DFT results

Within GGA-PBEsol, BaRhO₆I (No. 149) (remark: doubtful: two programs disagree under PBEsol) is found to have a V/N of 15.5 Å³/atom.